With PBEsol, we obtain for Pd$_{6}$MnMg (I4mm) a mean density of states in a window of roughly ±0.2 eV centred on E$_{F}$ of 0.955 states/eV per atom, a spin polarization near E$_{F}$ of 3.66 %, a shear modulus (VRH average) of 58.71 GPa, an aggregate Young's modulus Y (VRH) of 157.4 GPa, an elastic stiffness constant C$_{11}$ of 208.1 GPa and an elastic stiffness constant C$_{12}$ of 147.1 GPa.
Calculations on a V$_{Mn}$[0] center in Ru$_{2}$MnAs (P4/mmm) (32-atom simulation cell) with PBEsol yield a mean density of states in a window of roughly ±0.4 eV centred on E$_{F}$ of 0.595 states/eV per atom, a spin polarization near E$_{F}$ of 48.96 %, a net spin magnetization integrated over the cell of 22.94 Bohr magnetons and a highest spin moment of any atom of 3.227 Bohr magnetons.
With HSE12, we obtain for the CaLiSb (001) surface (Pnma) (d$_{slab}$ = 12.3 Å) a theoretical minimum direct band gap of 1.434 eV.
With PET-OMat-S (machine-learned potential), we obtain for B substituting for Zn in ZnAlPS (R3m) (1 in 16) a substitution energy of 2.5 eV.
Calculations on the RuPS (001) surface (P2$_{1}$/c) (d$_{slab}$ = 8.1 Å) with PBEsol yield a mean nearest-neighbour (NN) spacing of 2.200 Å, a slab thickness d between the centres of the outermost atoms of 6.154 Å and a minimum nearest-neighbour distance of 2.163 Å.
With BEEF-vdW, we obtain for a P$_{N}$[0] center in Ga$_{4}$NP$_{3}$ (P3m1) (32-atom simulation cell) a theoretical HOMO-LUMO gap of 0.000 eV.
Calculations on the SnAg$_{2}$RaS$_{4}$ (010) surface (I222) (d$_{slab}$ = 14.5 Å) with HSE06 yield a surface formation energy of 0.2 J/m2.
With r2SCAN, we obtain for ordered Hf$_{0.75}$Zr$_{0.25}$Se$_{2}$ (P1) a hole eff. mass (directional harmonic avg.) of 0.297 m_e and an E$_{mix}$ (ref. ZrSe$_{2}$ and HfSe$_{2}$, both Pca21) of 0.005 meV atom⁻¹.
With r2SCAN, we obtain for Zn$_{2}$Ag$_{2}$TeO$_{6}$ (C2/m) a cell volume per atom of 14 Å^3/atom.
With r2SCAN, we obtain for the (100) surface of RbCaSb (P4/nmm) (16.0 Å film) a surface formation energy of 0.5 J/m2.
Calculations on a sheet of RhTeBr (P3m1) (1 layer thick) with rVV10 (remark: doubtful) yield an E$_{vac}$ − E$_{VBM}$ of 5.4 eV.
With r2SCAN, we obtain for vanadium on the Si site in stannite-type ZnCu$_{2}$SiTe$_{4}$ (on 1 of 4 sublattice sites) a cell parameter a of 5.974 Å, a c of 11.98 Å, an average distance from the impurity site to the 4 nearest atoms of 2.620 Å and a per-atom volume change ΔV/V$_{0}$ of 0.561 %.
With HSE06, we obtain for ScAgZnAl (F-43m) (remark: doubtful: it includes the strain energy of another functional's geometry) a formation enthalpy of -0.3 eV atom⁻¹.
Calculations on a Si$_{In}$ center in CrInSr$_{3}$O$_{6}$ (R-3c) (on 1 of 4 sublattice sites) with HSE06 (remark: not the ground state; doubtful: the moment doesn't fit the electron count, so bands are partly filled on this k-mesh) yield a theoretical largest energy gap near the Fermi level of 3.293 eV, a theoretical HOMO-LUMO gap of 0.000 eV, a net spin magnetization integrated over the cell of 12 Bohr magnetons and a highest spin moment of any atom of 2.582 Bohr magnetons.
Calculations on a Si$_{O}$ center (next to 1 In and 2 Ta) in wolframite indium orthotantalate (on 1 of 16 sublattice sites) with PBEsol yield a substitution energy of 7.3 eV.
Calculations on a Ge$_{Al}$ center in AlHf$_{3}$N$_{2}$ (P6$_{3}$/mmc) (on 1 of 8 sublattice sites) with r²SCAN+SOC (remark: doubtful: it includes the strain energy of another functional's geometry) yield a substitution energy of -0.2 eV.
With LDA, we obtain for the tetragonal silver tantalate (100) surface (d$_{slab}$ = 11.0 Å) (remark: doubtful: it includes the strain energy of another functional's geometry) a surface formation energy of 1.2 J/m2.
With LDA, we obtain for the Ga$_{2}$Rh$_{4}$Mg$_{5}$ (001) surface (P-1) (d$_{slab}$ = 14.9 Å) (remark: doubtful: it includes the strain energy of another functional's geometry) a surface formation energy of 1.9 J/m2.
With r²SCAN+SOC, we obtain for a neutral Y vacancy (site 1 of 2) in Y3Ag2Si4 (C2/m) (27-atom cell, from the pure elements) (remark: doubtful: it includes the strain energy of another functional's geometry) a formation energy E$_{f}$ of 3.9 eV.
Calculations on the (001) surface of VMo (Fd-3m) (10.6 Å film) with PET-OMat-S (machine-learned potential) yield a surface formation energy of 3.0 J/m2.
With PBEsol, we obtain for the CrU$_{2}$N$_{3}$ (010) surface (Immm) (d$_{slab}$ = 3.7 Å) a surface formation energy of 2.3 J/m2.
With GW (G0W0 from r²SCAN), we obtain for Ba$_{3}$SiGe$_{2}$O$_{9}$ (R-3m) a theoretical energy band gap of 4.1 eV.
Calculations on a C$_{i}$[0] center in Ti$_{5}$Te$_{8}$ (C2/m) (26-atom simulation cell) with r2SCAN yield a mean density of states in a window of roughly ±0.4 eV centred on E$_{F}$ of 0.665 states/eV per atom.
With r²SCAN+rVV10, we obtain for VCo7 (Fm-3m) (remark: doubtful) a mean density of states in a window of roughly ±0.4 eV centred on E$_{F}$ of 0.825 states/eV per atom, a spin polarization near E$_{F}$ of -68.14 % and a highest spin moment of any atom of 2.045 Bohr magnetons.